Simulation summary

scalar-relativistic ωB97M-V predicts that a neutral Sr atom interacting with a neutral Pt atom in vacuum (most stable electronic state found, E = 0 for the dissociated atoms) (remark: not checked against measurements; lacks spin-orbit coupling, which matters here) has an interaction energy ΔE_int at 1.8 Å of 2.818 eV, an interaction energy ΔE_int at 2 Å of -0.984 eV and an interaction energy ΔE_int at 2.2 Å of -2.430 eV.
scalar-relativistic MP2 predicts that a neutral Li atom interacting with a neutral Ne atom in vacuum (most stable electronic state found, E = 0 for the dissociated atoms) (remark: not checked against measurements) has an interaction energy ΔE_int at 0.05 Å of 6308.1 eV, an interaction energy ΔE_int at 0.07 Å of 4060.1 eV, an interaction energy ΔE_int at 0.1 Å of 2458.4 eV, an interaction energy ΔE_int at 0.125 Å of 1746.7 eV, an interaction energy ΔE_int at 0.15 Å of 1291.3 eV and an interaction energy ΔE_int at 0.2 Å of 761.4 eV.
scalar-relativistic CCSD(T) predicts that an isolated pair of neutral Na and Cu atoms (lowest electronic state found, relative to the separate atoms) (remark: not checked against measurements; less sure, as one determinant describes the pair poorly) has an interaction energy ΔE_int at 1.1 Å of 29.96 eV.
scalar-relativistic ωB97M-V predicts that a neutral Zr atom interacting with a neutral Sn atom in vacuum (most stable electronic state found, E = 0 for the dissociated atoms) (remark: not checked against measurements) has an interaction energy ΔE_int at 2.2 Å of 0.003 eV and an interaction energy ΔE_int at 2.4 Å of -1.131 eV.
scalar-relativistic PBE0 predicts that a neutral As atom interacting with a neutral Re atom in vacuum (most stable electronic state found, E = 0 for the dissociated atoms) (remark: not checked against measurements) has an interaction energy ΔE_int at 0.8 Å of 495.1 eV and an interaction energy ΔE_int at 0.9 Å of 302.6 eV.
scalar-relativistic Hartree-Fock gives a neutral Kr atom interacting with a neutral Mo atom in vacuum (most stable electronic state found, E = 0 for the dissociated atoms) (remark: not checked against measurements) an interaction energy ΔE_int at 0.3 Å of 9446.7 eV, an interaction energy ΔE_int at 0.35 Å of 6300.7 eV, an interaction energy ΔE_int at 0.4 Å of 4420.8 eV, an interaction energy ΔE_int at 0.45 Å of 3225.9 eV, an interaction energy ΔE_int at 0.5 Å of 2304.1 eV and an interaction energy ΔE_int at 0.6 Å of 1249.2 eV.
scalar-relativistic LDA predicts that an isolated pair of neutral C and Y atoms (lowest electronic state found, relative to the separate atoms) (remark: not checked against measurements) has an interaction energy ΔE_int at 0.125 Å of 10883.7 eV, an interaction energy ΔE_int at 0.15 Å of 7848.6 eV, an interaction energy ΔE_int at 0.2 Å of 4562.7 eV, an interaction energy ΔE_int at 0.25 Å of 2956.1 eV, an interaction energy ΔE_int at 0.3 Å of 1992.2 eV and an interaction energy ΔE_int at 0.35 Å of 1367.7 eV.
scalar-relativistic CCSD(T) predicts that an isolated pair of neutral Ni and Y atoms (lowest electronic state found, relative to the separate atoms) (remark: not checked against measurements) has an interaction energy ΔE_int at 1.8 Å of -1.272 eV and an interaction energy ΔE_int at 2 Å of -2.429 eV.
scalar-relativistic ωB97M-V predicts that a neutral Na atom interacting with a neutral Ag atom in vacuum (most stable electronic state found, E = 0 for the dissociated atoms) (remark: not checked against measurements) has an interaction energy ΔE_int at 0.5 Å of 1011.4 eV, an interaction energy ΔE_int at 0.6 Å of 571.3 eV, an interaction energy ΔE_int at 0.7 Å of 342.1 eV, an interaction energy ΔE_int at 0.8 Å of 214.4 eV, an interaction energy ΔE_int at 0.9 Å of 138.5 eV and an interaction energy ΔE_int at 1 Å of 90.80 eV.
scalar-relativistic Hartree-Fock predicts that a neutral K atom interacting with a neutral Te atom in vacuum (most stable electronic state found, E = 0 for the dissociated atoms) (remark: not checked against measurements) has an interaction energy ΔE_int at 2 Å of 5.840 eV, an interaction energy ΔE_int at 2.2 Å of 2.535 eV, an interaction energy ΔE_int at 2.4 Å of 0.673 eV and an interaction energy ΔE_int at 2.6 Å of -0.330 eV.
scalar-relativistic CCSD(T) gives a neutral S atom interacting with a neutral K atom in vacuum (most stable electronic state found, E = 0 for the dissociated atoms) (remark: not checked against measurements) an interaction energy ΔE_int at 0.45 Å of 971.0 eV, an interaction energy ΔE_int at 0.5 Å of 730.2 eV, an interaction energy ΔE_int at 0.6 Å of 445.7 eV, an interaction energy ΔE_int at 0.7 Å of 294.8 eV, an interaction energy ΔE_int at 0.8 Å of 199.6 eV and an interaction energy ΔE_int at 0.9 Å of 130.7 eV.
scalar-relativistic r2SCAN gives a neutral C atom interacting with a neutral Xe atom in vacuum (most stable electronic state found, E = 0 for the dissociated atoms) (remark: not checked against measurements) an interaction energy ΔE_int at 1 Å of 71.61 eV, an interaction energy ΔE_int at 1.1 Å of 46.64 eV, an interaction energy ΔE_int at 1.2 Å of 29.98 eV, an interaction energy ΔE_int at 1.3 Å of 19.08 eV, an interaction energy ΔE_int at 1.4 Å of 12.04 eV and an interaction energy ΔE_int at 1.5 Å of 7.520 eV.